Calculated properties

r2SCAN+rVV10 run on 4H-SiC(000-1), with one H on each top C atom, after adsorbing 1.0 HF per nm², 0.98 nm² cell (remark: a rebuilt layer, which a real surface needn't reach; from a provisional projection; on the hexagonally stacked one of this polytype's two terraces) finished: mean ICOHP of the intact back bonds to Si before the modification (surface C bonded to 1 H of the added atoms) = -7.20 eV, mean ICOHP of the intact back bonds to Si after the modification (surface C bonded to 1 H of the added atoms) = -7.36 eV
DD-PBE0 on HSE06 geometries run on cubic In₂O₃, vanadium substitutional on indium, charge +1, spin 1/2, on the In site with 6 O at a mean 2.19 Å, about C2 symmetry, nucleus: O with 1 V at 1.88 Å and 3 In at 2.26 to 2.38 Å, 1.88 Å from the atom with the most spin, mean of 2 alike finished: isotropic ¹⁷O hyperfine coupling a = 4.95 MHz, axial ¹⁷O hyperfine coupling b (A∥ = a + 2b) = -2.38 MHz, quadrupole coupling eQVzz/h of ¹⁷O = -2.38 MHz, net spin on the atom (in its Voronoi cell) = -0.025 electrons
HSE06 ΔSCF run on HfO₂/Ge(001) stack, added F atom (bonded to 1 Ge at 1.82 Å and 1 Hf at 2.43 Å with an angle of 156°; 0.7 Å into the amorphous HfO2 from the interface) at a Ge dangling bond (backed by three Ge) with added F (charge 0; at the interface) in a stack (remark: atoms' shifts narrowly missed their lab check; one small model of the interface) finished: core-level F 1s binding energy (from the valence band maximum of Ge, calibrated to one measured line) = 684.68 eV
DD-PBE0 on HSE06 geometries run on HfZrO4 [Pc], F on O's site next to W on Hf's site, polar orthorhombic phase, Hf and Zr in alternate (001) planes, charge -1, spin 1, on the O site with 2 Hf and 1 Zr at a mean 2.11 Å, about C1 symmetry, nucleus: Zr with 7 O at 2.07 to 2.34 Å and 1 W at 2.81 Å, 2.81 Å from the atom with the most spin (remark: not checked against measurements) finished: quadrupole coupling eQVzz/h of ⁹¹Zr = 36.6 MHz
r2SCAN+rVV10 with PBEsol's Born charges and ε∞ run on Ba₄Zr₃O₁₀ member of the Ruddlesden-Popper homologous series, (001) film at +2% biaxial strain, space group Cmce, the ideal Ruddlesden-Popper cell's axes a ≤ b, single domain at 0 K and fixed strain (remark: not checked against measurements) finished: lowest principal static permittivity = 24.2, middle principal static permittivity = 80.0, highest principal static permittivity = 92.7
HSE06 ΔSCF on r2SCAN+rVV10 geometries run on uncovered (100) face of Si₀.₅Ge₀.₅, reconstructed into asymmetric dimers with primitive (2×2) periodicity, C atom (bonded to 2 F and C, and to Ge of the surface) of intact adsorbed hexafluorobutadiene, areal coverage of 0.82 per square nanometer (remark: its lab check passed, but had no case like this; one random arrangement of the alloy) finished: core-level C 1s binding energy (from the vacuum level of the adsorbate-free surface, calibrated to one measured line) = 293.69 eV
RPBE//rev-vdW-DF2 run on cyclo[CH(O)CHCHCH₂CHCH]_ads → cyclo[CH(O)CHCHCHCHCH]_ads + H_ads at the rhodium (100) surface finished: activation barrier from the adsorbed reactant = 0.64 eV
r2SCAN+rVV10 run on hydroxylated α-cristobalite SiO₂(101) (single silanols, 4.9 OH/nm²), loss peak (mostly the O-H stretch of hydrogen-bonded OH bonded to Si) in the infrared difference spectrum (after less before, reacting groups only, field normal to the surface, 20 cm-1 line width) of the step O-HfCl(OH)2* + H2O → O-Hf(OH)3* + HCl (earlier: HfCl4 binds at O-H and loses Cl as HCl, then H2O replaces the grafted group's Cl with OH, releasing HCl (twice)), 1.6 nm² supercell (remark: such values missed their lab check in r2SCAN+rVV10; the product may have lower forms) finished: harmonic wavenumber = 3411 cm-1